DFT results

reaction MoFCl2(g) + e⁻ → MoFCl⁻(g) + Cl(g) / CCSD(T)//ωB97X-D3(BJ) (remark: not checked against measurements) / 0 K thermochemical threshold energy 2.06 eV
ZrCp(NMe2)3 adsorbed on α-cristobalite SiO2(101) with 4.9 single silanols per nm², coverage 0.61 per nm², reacted: ZrC11H24N3 (with H from the surface, on O) / r2SCAN+rVV10 (remark: this method missed its lab check; other products may be lower) / reactive chemisorption energy, gas-phase reference (negative = exothermic) -2.36 eV
[Mo(OH)4(H2O)2]⁰(aq), distorted octahedral, triplet / B3LYP-D4/C-PCM with no outer waters / shortest Mo–O(hydroxo) bond distance 1.922 angstrom / longest Mo–OH bond 2.004 angstrom / shortest Mo–OH2 bond length 2.243 angstrom / greatest molybdenum–oxygen bond length to an aqua ligand 2.336 angstrom
CH2CN(a) → CHCN(a) + H(a) on the Al-terminated (100) face of RuAl / r2SCAN+rVV10//rev-vdW-DF2 (remark: not checked against measurements) / energy change of the surface reaction, each species adsorbed on its own 0.63 eV
cubic C (Fd-3m, No. 227), divacancy (V2), charge 0, spin 1, about C2 symmetry, nucleus: C with 3 C at 1.49 to 1.51 Å, 2.73 Å from the atom with the most spin, mean of 2 alike / HSE06 hybrid DFT (remark: the ground state is unsure; may be spin-contaminated) / A_iso(¹³C) 102 MHz / ¹³C anisotropic hyperfine parameter b (A∥ = a + 2b) 28.3 MHz / integrated spin magnetization in the atom's Voronoi volume 0.549 electrons / s-orbital spin population in the atom's PAW sphere 0.038 electrons / net p-electron spin within the atom's projector augmented-wave sphere 0.313 electrons
Ni2Si (Pnma), Ni vacancy, site of multiplicity 4 and symmetry .m., lowest such form found / r2SCAN meta-GGA / defect relaxation volume (144-site supercell) -4.3 Å³
F adatom on Mo(110), F areal density 1.8 nm⁻², minimum-energy site / RPBE on rescaled rev-vdW-DF2 geometries (remark: the same calculation in rev-vdW-DF2 missed its lab check on pure metals) / adsorption energy (F taken from gaseous HF minus ½ H2, negative if exothermic) -1.01 eV
CH2CHC(CCH)CHC adsorbed on Ru(10-15) / r2SCAN+rVV10//rev-vdW-DF2 (remark: the same calculation in rev-vdW-DF2 missed its lab check) / formation energy (reference species: CH4(g), H2(g)) 6.31 eV
bond scission of adsorbed CH3C(CH2)NH2 that gives CH3C(CH2)NH* and H* on copper (111) / harmonic transition-state theory on r2SCAN+rVV10//rev-vdW-DF2 (remark: the same calculation in rev-vdW-DF2 missed its lab check on barriers) / log10(k_1/s⁻¹), forward step, T = 200 °C 2.0 / log10(k_1/s⁻¹), forward step, T = 300 °C 3.9 / log10(k_1/s⁻¹), forward step, T = 400 °C 5.2 / log10 k_b (s⁻¹ per site, unit coverages) at 300 °C 3.8 / log10 of the fraction of gas-phase collisions with the surface that lead to reaction at 300 °C -3.7
vacuum-separated Hf0.5Zr0.5O2 (011) slab containing 6 cation planes and constructed from the non-centrosymmetric orthorhombic structure (space group Pca2_1), polarization along the c axis, alternating Hf/Zr layers, per 37 Å² surface cell: 3 adsorbed H2O per side, 1 H⁺ moved from the positive to the negative side / r2SCAN+rVV10 (remark: the same calculation in HSE06 missed its lab check; some molecules are loosely bound and turn easily; sensitive to the arrangement of H; the k-mesh can miss a band edge) / bulk-referenced ionization potential of the positively polarized surface 6.44 eV / ionization energy from the bulk VBM at the negative polar surface 6.73 eV
HfO2(-111) (monoclinic, hydroxylated, 2.3 terminal OH nm⁻² + 2.3 bridging OH nm⁻²), surface Hf atom (bonded to 6 O, and to O of the adsorbate; 1.5 Å below the adsorbate-free surface's top heavy atom) beside intact adsorbed Hf(MeCp)2Me(OMe), surface coverage 0.76 nm⁻² / PBEsol ΔSCF on r2SCAN+rVV10 geometries (remark: its lab check passed, but had no case like this; less sure for a transition metal in a compound) / Hf 4f7/2 relative binding energy (substrate line set to zero) 0.07 eV
gas-phase dissociation (SiMeCl2)2 → CH3SiClSiCl2CH3 + Cl, parent molecule: 1,1,2,2-tetrachloro-1,2-dimethyldisilane / PBE0-D3(BJ)//ωB97X-D3(BJ) (remark: not checked against measurements) / bond dissociation energy D_0 4.61 eV
InGaZnO4 (amorphous, low density, 4.75 g/cm³), Zn atom (bonded to 4 O; 2.43 Å from the defect) at interstitial H (charge -1; as a hydroxyl; nearest metals Zn at 2.4 Å, Zn at 2.4 Å, Zn at 2.5 Å, Zn at 2.5 Å and Ga at 2.6 Å) / LAK on r2SCAN geometries (remark: such values missed their lab check; a learned potential made the glass; it may ionize in a larger cell; metals trap two of the electrons, and in HSE06 such forms are almost never as stable as charge +1) / ⁶⁷Zn C_Q -20.6 MHz
the reaction H2O* → OH* + H* on Si-terminated tetragonal MoSi2(112) precovered with 12.1 O per nm², 1.24 nm² cell / optB88-vdW//rev-vdW-DF2 (remark: the same calculation in rev-vdW-DF2 missed its lab check on clean surfaces' barriers; the surface itself rearranges; the layer rearranges into a higher form than its reference, and a lower one may exist; the layer has a lower arrangement that the search missed; may include a further rebuilding of the surface) / reverse activation barrier from the separately adsorbed products 1.54 eV
Si(100)-(2×1), with one H on each dimer atom, etch step (*Ge)2(*GeH)SiH + H2O2(g) → (*Ge)2SiH(OH) + *GeH(OH) (H2O2 breaking the Si-Ge dimer bond; Ge in place of three of the site's Si neighbours), 1.18 nm² cell / rev-vdW-DF2//r2SCAN+rVV10 (remark: not checked against measurements) / ΔE_rxn (separated reactants → product) -4.37 eV
2H-WSe2, Cd replacing W / HSE06 hybrid DFT / d_min(Cd–Se), q = 0 2.68 angstrom / cadmium displacement from the lattice site in the 0 charge state 0.17 angstrom / d_min(Cd–Se), q = -1 2.67 angstrom / cadmium displacement from the lattice site in the -1 charge state 0.11 angstrom